r²SCAN predicts that an O atom (bonded to 1 In and 2 Ga; 2.36 Å from the defect) at an O vacancy (charge 0; the missing O was bonded to 2 Ga and 1 Zn; nearest metals Ga at 1.5 Å, Ga at 1.6 Å, Zn at 2.7 Å, Ga at 3.0 Å and Ga at 3.5 Å) in In-Ga-Zn oxide (amorphous, 1:4:1 metal atomic ratio) (remark: such values missed their lab check; a learned potential made the glass) has an electric quadrupole coupling constant C_Q of the O-17 nucleus of 5.47 MHz and an EFG tensor asymmetry of 0.49. r²SCAN with semicore states gives an O atom (bonded to 4 In at 2.15 to 2.28 Å) in amorphous In2O3 (non-defective cell, melt-quench realization 5) (remark: such values missed their lab check; a learned potential made the glass) an electric quadrupole coupling constant C_Q of the O-17 nucleus of 3.18 MHz. r²SCAN with semicore states predicts that an O atom (bonded to 4 Zn at 1.90 to 2.03 Å) in a-Ga-Zn-O (cation ratio Ga:Zn = 1:2) (non-defective cell, melt-quench realization 4) (remark: such values missed their lab check; a learned potential made the glass; the sign means little, as η is near 1) has an electric quadrupole coupling constant C_Q of the O-17 nucleus of -2.19 MHz. r²SCAN predicts that an O atom (bonded to 2 Ga and 1 Zn; 3.26 Å from the defect) at an O vacancy (charge 0; the missing O was bonded to 1 In, 1 Ga and 2 Zn; nearest metals In at 1.6 Å, Ga at 1.9 Å, Zn at 2.1 Å, Zn at 2.1 Å and Zn at 3.5 Å) in amorphous In-Ga-Zn oxide (In:Ga:Zn = 1:3:6) (remark: such values missed their lab check; a learned potential made the glass) has an electric quadrupole coupling constant C_Q of the O-17 nucleus of 4.14 MHz and an EFG tensor asymmetry of 0.78. r²SCAN predicts that an O atom (bonded to 2 Ga and 1 Zn; 3.01 Å from the defect) at an O vacancy (charge +2; the missing O was bonded to 2 Ga and 1 Zn; nearest metals Zn at 1.9 Å, Ga at 1.9 Å, Ga at 3.0 Å, Zn at 3.3 Å and Ga at 3.5 Å) in a-Ga-Zn-O (cation ratio Ga:Zn = 2:1) (remark: such values missed their lab check; a learned potential made the glass) has an electric quadrupole coupling constant C_Q of the O-17 nucleus of 3.48 MHz and an EFG tensor asymmetry of 0.24. LAK on r²SCAN geometries predicts that an O atom (bonded to 2 Ga and 1 Zn at 1.81 to 1.95 Å) in a-Ga-Zn-O (cation ratio Ga:Zn = 1:5) (non-defective cell, melt-quench realization 6) (remark: such values missed their lab check; a learned potential made the glass) has an electric quadrupole coupling constant C_Q of the O-17 nucleus of 5.04 MHz. LAK on r²SCAN geometries gives an O atom (bonded to 4 Ga at 1.83 to 2.23 Å) in a-In-Ga-O (cation ratio In:Ga = 1:5) (non-defective cell, melt-quench realization 5) (remark: such values missed their lab check; a learned potential made the glass) an electric quadrupole coupling constant C_Q of the O-17 nucleus of -4.49 MHz. HSE06 on r²SCAN geometries gives an O atom (bonded to 1 In and 2 Ga; 2.95 Å from the defect) at an O vacancy holding one H (charge +1; as H on metal; the missing O was bonded to 2 In, 1 Ga and 1 Zn; nearest metals Ga at 1.9 Å, In at 2.3 Å, Zn at 2.5 Å, In at 2.7 Å and In at 3.9 Å) in In-Ga-Zn oxide (amorphous, 4:1:1 metal atomic ratio) (remark: such values missed their lab check; a learned potential made the glass) an electric quadrupole coupling constant C_Q of the O-17 nucleus of 6.14 MHz. LAK on r²SCAN geometries gives an O atom (bonded to 3 Ga; 3.68 Å from the defect) at interstitial H (charge +1; as a hydroxyl; nearest metals Ga at 2.4 Å, Ga at 2.4 Å, Ga at 2.8 Å, Ga at 3.0 Å and Ga at 3.3 Å) in amorphous Ga2O3 (remark: such values missed their lab check; a learned potential made the glass) an electric quadrupole coupling constant C_Q of the O-17 nucleus of 5.55 MHz. HSE06 on r²SCAN geometries gives an O atom (bonded to 2 In and 2 Zn; 3.97 Å from the defect) at an O vacancy holding two H (charge 0; as two H on metals; the missing O was bonded to 3 In; nearest metals In at 1.9 Å, In at 2.3 Å, In at 2.4 Å, Zn at 3.2 Å and Zn at 3.3 Å) in a-In-Zn-O (cation ratio In:Zn = 1:1) (remark: such values missed their lab check; a learned potential made the glass; includes a lasting rearrangement of the glass) an electric quadrupole coupling constant C_Q of the O-17 nucleus of 3.50 MHz. r²SCAN gives an O atom (bonded to 2 In and 1 Ga; 3.99 Å from the defect) (the higher in coupling of 2 such) at an O vacancy holding one H (charge -1; as H on metal; the missing O was bonded to 4 In; nearest metals In at 2.0 Å, In at 2.2 Å, In at 2.4 Å, In at 2.6 Å and Ga at 3.4 Å) in a-In-Ga-O (cation ratio In:Ga = 2:1) (remark: such values missed their lab check; a learned potential made the glass; it may ionize in a larger cell; metals trap two of the electrons, and in HSE06 such forms are almost never as stable as charge +1; includes a lasting rearrangement of the glass) an electric quadrupole coupling constant C_Q of the O-17 nucleus of 5.54 MHz and an EFG tensor asymmetry of 0.28. HSE06 on r²SCAN geometries gives an O atom (bonded to 2 Ga and 2 Zn; to 2 Ga and 1 Zn without the defect; 3.09 Å from the defect) at interstitial H (charge -1; as a hydroxyl; nearest metals Ga at 2.5 Å, Ga at 2.6 Å, Zn at 2.6 Å, Zn at 2.9 Å and Zn at 3.4 Å) in a-Ga-Zn-O (cation ratio Ga:Zn = 1:1) (remark: such values missed their lab check; a learned potential made the glass; metals trap two of the electrons; includes a lasting rearrangement of the glass) an electric quadrupole coupling constant C_Q of the O-17 nucleus of 1.64 MHz.